W2SeS3 (P-6m2) by HSE06+D3 => formation energy -0.8 eV per atom
(001) AlMoP surface (P4/nmm) by r2SCAN meta-GGA => work function 5.1 eV
YGe3 (Cmcm), (021) surface by DFT-LDA => surface energy 1.1 J/m²
Ac2Ge2O7 (P-1) by r2SCAN meta-GGA => magnetic moment 0.0 μB per atom